DFT results

At the r2SCAN on a learned potential's paths level, S vacancy migration in ordered ZnSe0.25S0.75 (P-43m) (ion charge: -2, path: the easiest) shows a migration barrier of 1.62 eV. At the RPA+ on r2SCAN's orbitals level, diffusion of the Ge_Y-V_Y complex in Y2O3 (bixbyite, doubly negative) (remark: this method missed its lab check) shows a migration barrier (in all three dimensions) of 2.54 eV. At the RPA+ on r2SCAN's orbitals level, Ge interstitial migration in SiC (4H, doubly positive) (remark: this method missed its lab check) shows a migration barrier (within the (0 0 1) plane) of 2.07 eV. According to CCSD(T) embedded in RPA+, Ni interstitial migration in HfO2 (polar orthorhombic, net charge 0) (remark: this method missed its lab check) has a migration barrier (along [0 0 1]) of 1.02 eV. According to HSE06 on a learned potential's paths, Cd migration by the vacancy mechanism in CdGa2SnAs4 (I-42m) (charge: 2, path: the easiest) has a migration barrier of 2.89 eV. According to hybrid DFT (HSE06), Co migration by the interstitial mechanism in ZrO2 (P21/c) (monoclinic, charge +2, unpaired electrons: 1) (remark: If the spin changes on the way, to 3 unpaired electrons, the barrier in r2SCAN could be as low as 2.90 eV; If the spin changes on the way, to 3 unpaired electrons, the barrier in HSE06 could be as low as 2.59 eV) has a migration barrier (along [1 0 1]) of 3.14 eV. According to RPA+ on r2SCAN's orbitals, C interstitial migration in AlAs (zinc-blende, doubly negative) has a migration barrier (in all three dimensions) of 0.98 eV. At the DFT (r2SCAN) level, diffusion of the Zr_Ti-V_Ti complex in TiO2 (P42/mnm) (rutile, net charge -4) shows a migration barrier (along [0 0 1]) of 2.09 eV, a top of the highest hop in which the guest moves of 2.09 eV and a upper bound on the migration barrier (in all three dimensions) of 3.19 eV. According to RPA+ on r2SCAN's orbitals, H interstitial migration in BeO (wurtzite, singly positive) (remark: this method missed its lab check) has a migration barrier (within the (0 0 1) plane) of 0.77 eV. At the r2SCAN on a learned potential's paths level, Al vacancy migration in ordered Ga0.25Al0.75P (P-43m) (ion charge: 3, path: the easiest) shows a migration barrier of 1.81 eV. According to hybrid DFT (HSE06), F interstitial migration in GaAs (F-43m) (zinc-blende, singly negative) has a migration barrier (in all three dimensions) of 1.03 eV. At the RPA+ on r2SCAN's orbitals level, Ti interstitial migration in Si (diamond-cubic, singly positive, unpaired electrons: 3) shows a migration barrier (in all three dimensions) of 1.99 eV. At the r2SCAN on a learned potential's paths level, O migration by the vacancy mechanism in BiO2 (C2/c) (charge: -2, path: the easiest) shows a migration barrier of 0.50 eV. According to hybrid DFT (HSE06), Ru interstitial migration in ZrSiO4 (I41/amd) (zircon-type, singly positive, unpaired electrons: 1) (remark: If the spin changes on the way, to 3 unpaired electrons, the barrier in r2SCAN could be as low as 1.00 eV; If the spin changes on the way, to 3 unpaired electrons, the barrier in HSE06 could be as low as 1.02 eV) has a migration barrier (at least along [0 0 1]) of 1.36 eV. According to hybrid DFT (HSE06), Fe interstitial migration in Al2O3 (θ-phase, singly positive, unpaired electrons: 3) (remark: this method missed its lab check) has a migration barrier (along [0 1 0]) of 0.24 eV. At the DFT (r2SCAN) level, H interstitial migration in ZnTe (F-43m) (zinc-blende, singly positive) shows a migration barrier (in all three dimensions) of 0.46 eV. At the RPA+ on r2SCAN's orbitals level, Ti migration by the vacancy mechanism in GaN (wurtzite, on Ga's site, paired with a vacancy of Ga, charge -2) (remark: this method missed its lab check) shows a migration barrier (within the (0 0 1) plane) of 2.34 eV. According to DFT (r2SCAN), diffusion of the Mg_Al-V_Al complex in AlN (wurtzite, net charge -4) (remark: The guest and the vacancy have formal charges of one sign, so they may repel, and be kept together only by the definition; this method missed its lab check) has a migration barrier (within the (0 0 1) plane) of 2.38 eV. At the hybrid DFT (HSE06) level, diffusion of the Sr_Ge-V_Ge complex in GeO2 (P42/mnm) (rutile, net charge -6) (remark: The guest and the vacancy have formal charges of one sign, so they may repel, and be kept together only by the definition) shows a migration barrier (along [1 1 0]) of 2.50 eV and a top of the highest hop in which the guest moves of 2.13 eV. According to HSE06 on a learned potential's paths, Ag migration by the vacancy mechanism in delafossite AgInO2 (R-3m) (charge: 1, path: the easiest) has a migration barrier of 0.52 eV. According to RPA+ on HSE06's orbitals, Au interstitial migration in HfSiO4 (zircon-type, singly positive) (remark: this method missed its lab check) has a migration barrier (along [0 0 1]) of 0.12 eV. At the RPA+ on HSE06's orbitals level, O vacancy migration in Sc2O3 (bixbyite, doubly positive) (remark: not checked against measurements) shows a migration barrier (one hop, over the shortest distance, 2.73 Å) of 1.01 eV. According to hybrid DFT (HSE06), P interstitial migration in Si2N2O (Cmc21) (orthorhombic, singly positive) has a migration barrier (along [0 0 1]) of 0.97 eV. According to hybrid DFT (HSE06), Cu interstitial migration in CaF2 (Fm-3m) (fluorite-type, singly positive) has a migration barrier (in all three dimensions) of 1.51 eV.